According to GGA-PBEsol, Pt diffusion along the Σ5 (210)[001] symmetric tilt grain boundary in fcc Ir (remark: the same calculation in r2SCAN missed its lab check) has an activation energy Q for diffusion parallel to [001], incl. any defect formation of 3.19 eV, an activation energy Q for diffusion parallel to [12̄0], incl. any defect formation of 3.36 eV, an activation energy difference relative to bulk diffusion, along the easiest direction of -1.34 eV and a segregation-corrected activation energy difference, Q_gb + E_seg − Q_bulk (easiest direction) of -1.82 eV.
According to GGA-PBEsol, a single W adatom on Ru-substituted Cu(100) (Ru in 1/4 of the top layer) (remark: a lower site may have been missed; the adatom is metastable, as it's lower once it enters or rearranges the surface; the added element's arrangement is assumed) has a minimum adatom–Ru distance in the ground-state adsorption geometry of 2.15 Å, a vertical distance above the outermost atom of the clean surface, at the minimum-energy site of 1.52 Å, an atoms-in-molecules (AIM) charge at the lowest-energy site of 0.44 e and an absolute Hirshfeld spin moment of the adatom at its most stable site of 0.00 μB.
At the r²SCAN-D4/SMD//B3LYP-D4 level, H₃O⁺-assisted cleavage of the Si–Ge bond by HF in water for the Si(OH)₃-GeH₃ cluster model of SiGe (3 additional explicit water molecules, 1 M preassociated etchant, associative pathway) (remark: this method missed its lab check; the change with temperature is unreliable; ωB97M-V's barriers for Ge and SiGe are far above those from measured etch rates) shows a log10 of the Eyring rate constant per bond (s⁻¹) at 80 °C and 1 M preassociated etchant of 0.3.
At the HSE level, the Ti–Si complex (Ti_Al–Si_Al) in 2H-AlN (lowest-energy configuration for each charge state) (remark: not checked against measurements) shows a charge-state transition level (0/-1) referenced to the VBM of 5.52 eV, a rate of change with pressure of E_T − E_V for the (0/-1) level of 13 meV/GPa and a pressure coefficient of E_C − ε(0/-1) of 31 meV/GPa.
According to r²SCAN, V_O containing one H in amorphous In_3Si_1Zn_2O_x (H bound to a pair of In atoms at distances of 1.81 and 1.98 Å, q = -1, no O closer to H than the one at 2.19 Å) (remark: a learned potential made the glass; this method's wavenumbers just missed their lab check) has a frequency of the highest harmonic H mode of 1643 cm⁻¹ and a Bader charge of the hydrogen atom of -0.44 e.
At the DD-PBE0 on HSE06 geometries level, the H–C complex (Hᵢ–C_Si) in 3C-SiC (3C polytype, charge 0, spin 1/2, about C3v symmetry, nucleus: H with 1 C at 1.09 Å, part of the defect, 1.65 Å from the atom with the most spin) shows an isotropic ¹H HFCC a_iso of -19.5 MHz, a ¹H dipolar hyperfine coupling T (A∥ = a_iso + 2T) of 17.1 MHz and a site spin magnetisation (Voronoi-cell integration) of 0.039 electrons.
At the r²SCAN + T-matrix and Boltzmann transport level, a substitutional N impurity at the O site (N_O) in B4 ZnO (defect charge +1, spin moment 2 μ_B, concentration 1·10²⁰ cm⁻³, neglecting scattering by free electrons and holes) (remark: this method missed its lab check on dopants that give free carriers; leaves out scattering by the defect's spin or reorientation; the longest shear waves are probably too slow; sensitive to a small gap between the defect's levels) shows a mean rate of pure mass-difference scattering of phonons by defects at 0.5 THz of 1.1e-05 ns⁻¹ and a mean rate of pure mass-difference scattering of phonons by defects at 1 THz of 0.00016 ns⁻¹.
At the r²SCAN+rVV10 level, a vacuum-separated HfO₂ (111) slab containing 3 cation planes and constructed from the non-centrosymmetric orthorhombic structure (space group Pca2_1) (polar axis: c, supercell: 1×2, negative-to-positive face transfer: 1 O²⁻ per 90 Å²) (remark: not checked against measurements) shows a surface stress f_xx (x along the 7.11 Å cell edge, tensile > 0) of 4.18 N/m and a magnitude of the surface stress f_xy (x along the 7.11 Å cell edge) of 0.71 N/m.
According to r²SCAN with a full core hole, an O atom (neighbours Ga at 1.83 Å (which has 4 O), Ga at 1.89 Å (4 O), In at 2.20 Å (6 O)) in amorphous InGaZnO4 of low density (5.53 g/cm³) (defect-free, quenched sample 5, 1 eV broadening, energy scale calibrated to ZnO's measured peak) (remark: not checked against measurements; a learned potential made the glass) has a peak absorption cross section at the oxygen K edge (1st peak out of 2) of 1.27 Mb and an O K-edge XAS peak cross-section (peak 2 of 2) of 0.98 Mb.
At the HSE06 on r²SCAN geometries level, a Zn atom (bonded to 5 O; 3.40 Å from the defect) at an O vacancy holding one H (charge -1; as H on metal; the missing O was bonded to 1 Ga and 2 Zn; nearest metals Ga at 1.6 Å, Zn at 1.7 Å, Zn at 2.3 Å, Zn at 3.1 Å and Zn at 3.2 Å) in a-In–Ga–Zn–O with cation ratio In:Ga:Zn = 1:1:4 (remark: such values missed their lab check; a learned potential made the glass; metals trap two of the electrons, and in HSE06 such forms are almost never as stable as charge +1) shows a nuclear quadrupole coupling constant C_Q of ⁶⁷Zn of -20.9 MHz.
At the ωB97X-D3(BJ) level, gaseous Sc(GeH2Cl)Cl2 shows a μ of 2.52 D.
At the PBEsol ΔSCF on r²SCAN+rVV10 geometries level, a C atom (bonded to 3 H and Al; one of 2 alike) of intact adsorbed AlMe2(OiPr) on silicon (100) surface in the 2×1 reconstruction with one fluorine atom bonded to each dimer atom (adsorbate coverage of 0.85 per nm²) (remark: its lab check passed, but had no case like this; at best metastable, as a reacted form is lower) shows a C 1s binding energy (referenced to the vacuum level of the adsorbate-free surface, calibrated to one measured line) of 289.69 eV.
According to r²SCAN+rVV10 on r²SCAN geometries, an extra Mg atom in amorphous WO3 (Fermi level at mid-gap) (remark: not checked against measurements; a learned potential made the glass) has a minimum-energy charge state q of 2 e.
At the ωB97M-V/SMD//B3LYP-D4 level, H₃O⁺-assisted cleavage of the Sn–O bond by HF in water for the Sn(OH)-OSnOH cluster model of SnO (with 3 extra waters treated explicitly, 1 mol L⁻¹ preassembled etchant, metal first coordinates the incoming group) (remark: this method missed its lab check; rough, as its top isn't a saddle; the metal has fewer neighbors than in many solids, so may react far more easily than its film; the metal may hold too few waters; ωB97M-V's barriers on metals are below measured ones; forms with a further bridge, which can be much lower, were left out) shows a gas-phase electronic energy component of the Gibbs free energy of activation at 25 °C of 59.4 kJ mol⁻¹, an implicit-solvent correction to the activation free energy at 25 °C of -18.7 kJ mol⁻¹, a zero-point vibrational energy (ZPVE) contribution to the Gibbs energy of activation at 25 °C of -3.2 kJ mol⁻¹, a thermal enthalpy correction to ΔG‡ (excluding ZPE) at 25 °C of -0.4 kJ mol⁻¹ and an entropic contribution (−TΔS‡) to the Gibbs free energy of activation at 25 °C of 0.2 kJ mol⁻¹.
At the PBEsol on HSE06 geometries level, the Mg–Ca complex (Mg_Ga–Ca_Ga) in alpha-GaN (charge -1, spin 1/2, about Cs symmetry, nucleus: Ga with 4 N at 1.93 to 1.95 Å, 4.65 Å from the atom with the most spin, mean of 2 alike) shows a ⁶⁹Ga quadrupolar coupling constant C_Q of -2.79 MHz and a site spin magnetisation (Voronoi-cell integration) of 0.003 electrons.
According to B3LYP-D4/C-PCM with no outer waters, aqueous [WF5(H2O)]⁻ (octahedral, triplet) has a smallest bond length between W and F of 1.962 Å, a longest W–F bond distance of 2.003 Å and a d(W–OH2) of 2.199 Å.
According to B2GP-PLYP-D3(BJ)//ωB97X-D3(BJ), the gas-phase dissociative electron attachment e⁻ + Ru(vtms)(CO)4 → Ru(CO)4⁻ + SiMe3(vinyl) (vtms: vinyltrimethylsilane) (remark: not checked against measurements) has a thermochemical threshold E_th(0 K) of -0.58 eV.
According to transition-state theory on rev-vdW-DF2//r²SCAN+rVV10, the reaction O-H* + SiH(NMe2)3 → O-SiH(NMe2)2* + HNMe2 (first ligand exchange) on chlorinated α-Al2O3(0001), with 5.1 terminal Cl and 5.1 bridging OH per nm² (1.37 nm² cell) (remark: r2SCAN+rVV10 missed its lab check on barriers) has a log10(k/s⁻¹) from an intermediate at 100 °C of -25.7, a log10(k/s⁻¹) from an intermediate at 200 °C of -17.5, a log10(k/s⁻¹) from an intermediate at 300 °C of -12.1 and a log10(k/s⁻¹) from an intermediate at 400 °C of -8.3.
At the collision-limit rate theory on ωB97M-V//ωB97X-D3(BJ) level, the gas-phase ligand exchange CuI + AlH(CH3)2 → CuH + Al(CH3)2I (remark: not checked against measurements; no saddle was found, and the real rate may be far lower; the pair may be trapped as a complex) shows a decadic logarithm of an upper limit on the reaction rate constant in cm³ per molecule per second at 100 °C in the high-pressure limit of -10.5, a decadic logarithm of an upper limit on the reaction rate constant in cm³ per molecule per second at 200 °C in the high-pressure limit of -10.4, a decadic logarithm of an upper limit on the reaction rate constant in cm³ per molecule per second at 300 °C in the high-pressure limit of -10.3 and a decadic logarithm of an upper limit on the reaction rate constant in cm³ per molecule per second at 400 °C in the high-pressure limit of -10.2.
According to r²SCAN+rVV10, the etch step (*Ge)SiH(OH)2 → *GeH + Si(OH)2(g) (Si(OH)2 leaving) on (111) surface of germanium with every outermost atom terminated by a single hydrogen atom (A_cell = 1.25 nm²) (remark: not checked against measurements) has a ΔE to the adsorbed products, before desorption of 1.71 eV.
At the DLPNO-CCSD(T)/CBS//B3LYP-D4 plus ωB97M-V/SMD solvation level, the Si-O bond-breaking step in wet etching of low-k SiCOH (modeled by the Si(CH₃)F₂-OSiH₃ cluster) by aqueous HF₂⁻ (with 3 extra explicit water molecules and 1 M etchant, via an associative route other than the lowest route identified) (remark: this method missed its lab check; the vibrations don't confirm a saddle) shows a largest free energy barrier at 25 °C measured from the reactants or any preceding minimum of 54.5 kJ mol⁻¹.
At the r²SCAN+rVV10 + harmonic transition-state theory on rescaled rev-vdW-DF2 geometries and vibrations level, inward diffusion of B at the Al-terminated γ-TiAl(110) surface (indices of the four-atom cell, 1.5 B atoms/nm², from its most stable site up to 2.15 Å deep to that 2.15 to 5 Å deep) (remark: not checked against measurements; the slab may have a lower magnetic state; a whole plane shifted sideways, so it may depend on the slab's size) shows a log₁₀(k/s⁻¹) at 200 °C of -12.0, a log₁₀(k/s⁻¹) at 300 °C of -7.6 and a log₁₀(k/s⁻¹) at 400 °C of -4.5.
According to r²SCAN+rVV10, the band of the N-H stretch of hydrogen-bonded NH bonded to two Si (the higher in wavenumber of 2 such; one mode per cell) at the reacting site before the step N-H* + N-Hf(NH2)3* → (N)2Hf(NH2)2* + NH3 (earlier: HfCl4 binds at N-H and loses Cl as HCl, then NH3 replaces the grafted group's Cl with NH2, releasing HCl (three times)) on β-Si3N4(0001) with 6.0 NH2 and 6.0 NH per nm² (1.5 nm² cell) (remark: such values missed their lab check in r2SCAN+rVV10; rough for a hydrogen-bonded group) has an anharmonicity-corrected wavenumber (Morse model) of 3224 cm⁻¹.
According to RPBE//r²SCAN+rVV10, the reaction Si(OiPr)3* + iPrOH(g) → Si(OiPr)4* + H* (on O) at a top Si atom (originally bonded to 4 O) on amorphous SiO2 with 1.4 free OH per nm² (1.45 nm² cell) (remark: not checked against measurements; a state may be metastable; another Si also takes a fifth neighbour, which the equation doesn't show; one patch of a glass that a learned potential made; the site is in a strained three-membered ring; the surface is metastable, as it has a lower form) has a reaction energy of the ligand's uptake of 0.30 eV.